First-principles data

| formula | symmetry | system | theory | remark | result | expt. |
|---|---|---|---|---|---|---|
| CsLiCdTe2 | I-4m2 | - | r²SCAN | - | theoretical max. energy gap near EF 2.065 eV; theoretical energy separation between the highest filled and lowest empty states 2.065 eV | - |
| ZnN6 | C2 | Mg replacing Zn (MgZn), sublattice concentration 1/6 | HSE06 | doubtful: the cell isn't fully relaxed | theoretical max. energy gap near EF 5.238 eV; theoretical energy separation between the highest filled and lowest empty states 5.238 eV | - |
| LaIn2BiSe4 | P2/m | - | TASK | - | theoretical max. energy gap near EF 0.746 eV; theoretical energy separation between the highest filled and lowest empty states 0.746 eV | - |
| YTa3N6 | P21/m | - | LDA | - | theoretical max. energy gap near EF 0.487 eV; theoretical energy separation between the highest filled and lowest empty states 0.487 eV | - |
| ordered Ga0.5Al0.5Sb | C222 | neutral antisite Ga on the Al sublattice (GaAl) (site 2 of 2), 24 atoms/cell | HSE06 | - | theoretical max. energy gap near EF 1.232 eV; theoretical energy separation between the highest filled and lowest empty states 1.232 eV | - |
| Mg2SiO4 | Cmc21 | Sc replacing Mg (ScMg) (4-fold site), sublattice concentration 1/12 | r²SCAN+D3(BJ) | - | theoretical max. energy gap near EF 5.545 eV; theoretical energy separation between the highest filled and lowest empty states 0.000 eV | undoped Mg2SiO4 (forsterite, Pnma): optical gap = 7.5 eV (single crystal, onset of absorption, possibly excitonic, band gap may be higher, optical transmission) |
| Cd2P2O7 | P-1 | - | r²SCAN | - | theoretical max. energy gap near EF 3.554 eV; theoretical energy separation between the highest filled and lowest empty states 3.554 eV | - |
| Na2CdSnBr6 | R3 | Pb replacing Sn (PbSn), sublattice concentration 1/4 | GGA-PBEsol | - | theoretical max. energy gap near EF 2.075 eV; theoretical energy separation between the highest filled and lowest empty states 2.075 eV | - |
| KAgCO3 | Pcca | neutral missing C atom (VC), 24 atoms/cell | r²SCAN | - | theoretical max. energy gap near EF 1.026 eV; theoretical energy separation between the highest filled and lowest empty states 0.137 eV | - |
| HfSn3S6Se2 | C2/m | neutral missing S atom (VS) (next to 3 Sn), 24 atoms/cell | DD-r²SCANH | - | theoretical max. energy gap near EF 0.601 eV; theoretical energy separation between the highest filled and lowest empty states 0.601 eV | - |
| stibnite (Sb2S3) | - | Hf replacing Sb (HfSb) (3-fold site), sublattice concentration 1/16 | HSE06+D3(BJ) | - | theoretical max. energy gap near EF 1.482 eV; theoretical energy separation between the highest filled and lowest empty states 0.000 eV | undoped Sb2S3 (Pnma): band gap = 1.62 eV |
| Rb3MgH5 | I4/mcm | Na replacing Rb (NaRb) (8-fold site), sublattice concentration 1/12 | DD-RSH-CAM | - | theoretical max. energy gap near EF 5.722 eV; theoretical energy separation between the highest filled and lowest empty states 5.722 eV | - |
| Al8PAs3Sb4 | Pm | - | GGA-PBEsol | - | theoretical max. energy gap near EF 0.572 eV; theoretical energy separation between the highest filled and lowest empty states 0.572 eV | - |
| InGa2AlAs4 | P-42m | - | r²SCAN | - | theoretical max. energy gap near EF 0.928 eV; theoretical energy separation between the highest filled and lowest empty states 0.928 eV | - |
| SrLa2S2F4 | I4/mmm | - | GGA-PBEsol | - | theoretical max. energy gap near EF 1.667 eV; theoretical energy separation between the highest filled and lowest empty states 1.667 eV | - |
| Pb5SnSSe5 | P1 | neutral S-on-Se antisite (site 3 of 5), 36-atom cell | GW (G0W0@r²SCAN) | - | theoretical max. energy gap near EF 0.524 eV; theoretical energy separation between the highest filled and lowest empty states 0.524 eV | - |
| HgCoC4N4S4 | C2 | neutral interstitial H atom (H_i), 28 atoms/cell | HISS | - | theoretical max. energy gap near EF 2.315 eV; theoretical energy separation between the highest filled and lowest empty states 2.315 eV; M_tot per cell 5 Bohr magnetons; largest local spin magnetic moment μ_spin 2.581 Bohr magnetons | - |
| ordered CdS0.25Te0.75 | Amm2 | As replacing Te (AsTe) (site 2 of 2), sublattice concentration 1/12 | r²SCAN | - | theoretical max. energy gap near EF 0.601 eV; theoretical energy separation between the highest filled and lowest empty states 0.000 eV | - |
| Sn2Ge3SiN8 | Imm2 | - | B1WC | - | theoretical max. energy gap near EF 2.187 eV; theoretical energy separation between the highest filled and lowest empty states 2.187 eV | - |
| TlMnAlF6 | P312 | O replacing F (OF), sublattice concentration 1/18 | HSE06 | - | theoretical max. energy gap near EF 3.585 eV; theoretical energy separation between the highest filled and lowest empty states 3.585 eV; M_tot per cell 14 Bohr magnetons; largest local spin magnetic moment μ_spin 4.466 Bohr magnetons | - |
| Y2Se3 | C2/m | neutral missing Se atom (VSe) (site 2 of 2), 30 atoms/cell | HSE06 | doubtful: the moment doesn't fit the electron count, so bands are partly filled on this k-mesh | theoretical max. energy gap near EF 1.134 eV; theoretical energy separation between the highest filled and lowest empty states 0.000 eV; M_tot per cell 0.500 Bohr magnetons; largest local spin magnetic moment μ_spin 0.049 Bohr magnetons | - |
| Cu3Ga3Se2Te4 | Cc | - | HSE06 | - | theoretical max. energy gap near EF 1.084 eV; theoretical energy separation between the highest filled and lowest empty states 1.084 eV | - |
| ordered Ge0.125Si0.875 | P2/c | neutral interstitial Ge (Ge_i), 32 atoms/cell | MS0 | - | theoretical max. energy gap near EF 0.217 eV; theoretical energy separation between the highest filled and lowest empty states 0.217 eV | - |
| YGe2TaO8 | I-4m2 | S substituting for O (site 1 of 2), 12.5% S | GGA-PBEsol | - | theoretical max. energy gap near EF 2.296 eV; theoretical energy separation between the highest filled and lowest empty states 2.296 eV | - |